compound, symmetry, functional, remark, K_0 [GPa]
Ca3ZnSn2, P4/mmm, SevenNet-l3i5 (machine-learned potential), -, 37
LiIr2, Fd-3m, hybrid DFT (HSE06), -, 188
NaAgAsCl6, C2, DFT (PBEsol), -, 16
ordered Cd0.6Hg0.4Te, Imm2, DFT (PBEsol), -, 42
ordered SiSe0.5S1.5, C2, DFT (PBEsol), -, 26
Ba2HfTaO6, P4/mmm, MACE-MPA-0 (machine-learned potential), -, 153
TlGaO2Cl2, C2/c, HSE06+D3(BJ), -, 41
BiAsTe3, P21/m, DFT (PBEsol), -, 28
CsTlK2I4, P2/m, DFT (LDA), -, 17
Na2LiRhH6, Fm-3m, DFT (PBEsol), -, 42
SiGeO4, C2221, PET-OMAD-S (machine-learned potential), -, 17
Hg6S3Se2Te, P-4m2, Stillinger-Weber (force field), -, 56
CuNi3In4, Im-3m, hybrid DFT (HSE06), -, 122
ZnY2, P4/mmm, DFT (PBEsol), -, 53
W3Mn, Cmmm, SevenNet-l3i5 (machine-learned potential), doubtful: it relaxed to a cell whose proportions differ from the given one's by over 8%, 314
Cu8Al, I4/mmm, PET-OMat-S (machine-learned potential), -, 137
CdSiF6, R-3, DFT (PBEsol), -, 22
Ta2Cu, Fmmm, DFT (PBEsol), -, 194
Ba2HFI2, P-4m2, DFT (PBEsol), -, 32
Na2Hg2TeSe, C2/m, DFT (PBEsol), -, 13
ordered Ga0.4Al0.6N, R3m, DFT (PBEsol), -, 197
BaGe3Si, I4mm, PET-MAD-S 1.6 (machine-learned potential), doubtful: it relaxed to a cell whose proportions differ from the given one's by over 8%, 47
Ti3Pt4, I4/mmm, MACE-MPA-0 (machine-learned potential), -, 166
ordered ZnSn0.5Si0.5N2, Pm, DFT (PBEsol), -, 140
Ti5Pt3, P-4m2, hybrid DFT (HSE06), -, 193
InGaAlN3, P63mc, PET-MAD-S 1.6 (machine-learned potential), -, 178
VPd2Pt, P4/mmm, DFT (PBEsol), -, 233
AlGa4As5, R3m, PET-OMat-S (machine-learned potential), -, 61
ordered In0.5Al0.25Ga0.25Te, I-42m, MACE-MPA-0 (machine-learned potential), -, 14
HfZrCB, P4/mmm, DFT (LDA), -, 217
SrCa4CdSe6, C2/m, DFT (PBEsol), -, 53
ordered Ga0.5Al1.5NP, P3m1, vdW-DF2, -, 96